| Formula | Symmetry | Method | Result |
|---|---|---|---|
| Na$_{3}$SrEu$_{2}$Bi$_{3}$ | Amm2 | r²SCAN+rVV10 | absolute value of the spin moment μ$_{S}$ at the Eu site (SOC included) 6.95 μ_B |
| Cs$_{3}$LiPa$_{3}$Se$_{8}$ | R-3m | r²SCAN+rVV10 | volume 34.5 Å³/atom |
| ScW$_{2}$Mo$_{3}$ | P4/mmm | r²SCAN | Sc 3d orbital occupancy per atom 1.9; occupied Sc 3d band centre relative to E$_{F}$ -1.22 eV; W 5d orbital occupancy per atom 4.8; occupied W 5d band centre relative to E$_{F}$ -2.73 eV; Mo 4d orbital occupancy per atom 5.3; occupied Mo 4d band centre relative to E$_{F}$ -2.23 eV |
| Au6Sn2Ge | C2/m | r²SCAN | ε$_{1}$ at 633 nm -18; dielectric loss factor ε″ at 633 nm wavelength 22 |
| Rb$_{3}$BrF$_{2}$ | Immm | r²SCAN+rVV10 shifted to the HSE06 gap | photon energy at which the direct absorption coefficient reaches 1 μm⁻¹ 6.01 eV; calculated optical absorption onset relative to E$_{g}$ 0.20 eV; photon energy at which the direct absorption coefficient reaches 10 μm⁻¹ 6.81 eV; α$_{dir}$(589 nm) 0.00 per μm; η$_{max}$ of an ideal 0.5 μm thick solar cell (direct transitions only) 0.0 % |
| B11 TiAu | - | r²SCAN | g(E$_{F}$) 0.51 per eV per atom |
| Np2H2BrCl3 | Pm | r²SCAN+rVV10 | absolute value of the spin moment μ$_{S}$ at the Np site (SOC included) 3.17 μ_B |
| V$_{3}$Zn$_{2}$C | P4$_{1}$32 | r²SCAN | CIELAB lightness L* 78; a* 1; b* value 1; chroma in the CIE L*a*b* colour space 1 |
| AcCu2GaS4 | I222 | r²SCAN | calculated smallest valence-to-conduction band separation at the same k-point 0.89 eV; calculated band gap including spin-orbit coupling 0.87 eV |
| Ba6ZnRu2O12 | C2/m | r²SCAN | volume dependence of the magnetic moment, ∂ln m/∂ln V 0.34; bulk modulus B 99.6 GPa |
| Ag2In2Bi | P4/mbm | r²SCAN | distance between nearest silver atoms 2.88 angstrom; shortest Ag–In bond length 2.94 angstrom; shortest Ag–Bi bond length 3.25 angstrom |
| PtCd4 | Im-3m | r²SCAN | Pt 5d orbital occupancy per atom 9.4; occupied Pt 5d band centre relative to E$_{F}$ -3.22 eV; Cd 4d orbital occupancy per atom 10; occupied Cd 4d band centre relative to E$_{F}$ -8.93 eV |
| VRhB3 | Cmcm | r²SCAN | second-order elastic constant C$_{11}$ 472 GPa; second-order elastic constant C$_{12}$ 201 GPa; second-order elastic constant C$_{13}$ 182 GPa; second-order elastic constant C$_{22}$ 566 GPa; second-order elastic constant C$_{23}$ 190 GPa; second-order elastic constant C$_{33}$ 543 GPa |
| ScRu$_{2}$P$_{2}$ | I4/mmm | r²SCAN | distance between nearest phosphorus atoms 2.25 angstrom; shortest Ru–P bond length 2.32 angstrom; shortest Sc–P bond length 3.04 angstrom |
| Fe$_{4}$CuAl$_{5}$ | P4/mmm | r²SCAN | Fe 3d orbital occupancy per atom 7.0; occupied Fe 3d band centre relative to E$_{F}$ -2.19 eV; Cu 3d orbital occupancy per atom 9.7; occupied Cu 3d band centre relative to E$_{F}$ -4.10 eV; Al 3p orbital occupancy per atom 2.4; occupied Al 3p band centre relative to E$_{F}$ -4.20 eV |
| Hf$_{4}$Co$_{4}$Ge$_{7}$ | I4/mmm | r²SCAN | E$_{f}$ -0.49 eV/atom |